Computed values

r2SCAN+rVV10 run on Al4C3(0001) grown on BP(111)A, fit 2 finished: work of separation (WoS) = 1.65 J/m2, shortest interfacial contact distance = 1.72 Å, interfacial dipole = -1.65 eV
r2SCAN+rVV10 run on YPtSb(110) grown on GdScO3(001) finished: work of separation (WoS) = 1.29 J/m2, shortest interfacial contact distance = 2.16 Å, interfacial dipole = 0.663 eV
r2SCAN+rVV10 run on InN(11-20) grown on ZnAl2Te4(100) finished: work of separation (WoS) = 0.327 J/m2, shortest interfacial contact distance = 3.05 Å, interfacial dipole = 0.674 eV
r2SCAN+rVV10 run on zinc-blende BN(111)B grown on Al4CO4(110) finished: work of separation (WoS) = 2.06 J/m2, shortest interfacial contact distance = 1.33 Å, interfacial dipole = 0.0688 eV
r2SCAN+rVV10 run on Fm-3m NbN(100) on Amm2 BaTiO3(100) (remark: this method failed a lab check: work of separation) finished: work of separation (WoS) = 1.80 J/m2
r2SCAN+rVV10 run on R-3c Ga2O3(01-12) on F-43m BeS(110) finished: work of separation (WoS) = 1.58 J/m2, shortest interfacial contact distance = 1.58 Å, interfacial dipole = -1.52 eV
r2SCAN+rVV10 run on rock-salt NbN(100) grown on BaS(100) (remark: this method failed a lab check: work of separation) finished: work of separation (WoS) = 0.853 J/m2
r2SCAN+rVV10 run on K2PtS2(011) grown on ZnO(11-20) finished: work of separation (WoS) = 0.719 J/m2, shortest interfacial contact distance = 2.51 Å, interfacial dipole = -1.96 eV
r2SCAN+rVV10 run on KLaTe2(01-12) grown on CuGaS2(101) finished: work of separation (WoS) = 0.719 J/m2, shortest interfacial contact distance = 2.53 Å, interfacial dipole = -0.161 eV
r2SCAN+rVV10 run on Th(100) grown on BAs(110) (remark: this method failed a lab check: work of separation) finished: work of separation (WoS) = 2.35 J/m2
r2SCAN+rVV10 run on Ag(111)/Ti-terminated Ti2SC(0001) (211 MAX structure) stack finished: interfacial cleavage energy = 3.26 J/m2, W_adh (upper limit 2 × metal surface energy) = 2.48 J/m2, contact angle = 0 degrees, metal–substrate distance = 2.46 Å
r2SCAN+rVV10 run on NbIr3(110) grown on ScVO4(101) (remark: this method failed a lab check: work of separation) finished: work of separation (WoS) = 1.91 J/m2
r2SCAN+rVV10 run on Cu(111) on MgTiO3(0001) (ilmenite structure) (remark: this method failed a lab check: a work of adhesion's change between two substrates) finished: interfacial cleavage energy = 0.830 J/m2, W_adh (upper limit 2 × metal surface energy) = 0.830 J/m2, contact angle = 124 degrees
r2SCAN+rVV10 run on Rh(111)/Al2O3(11−20) (corundum structure) stack (remark: this method failed a lab check: a work of adhesion's change between two substrates) finished: interfacial cleavage energy = 1.78 J/m2, W_adh (upper limit 2 × metal surface energy) = 1.78 J/m2, contact angle = 110 degrees
r2SCAN+rVV10 run on hexagonal C(0001) grown on CaGeN2(100), fit 2 (remark: this method failed a lab check: work of separation) finished: work of separation (WoS) = 0.410 J/m2
r2SCAN+rVV10 run on R-3m LiPb(01-12) on F-43m ZnSe(110) (remark: this method failed a lab check: work of separation) finished: work of separation (WoS) = 0.471 J/m2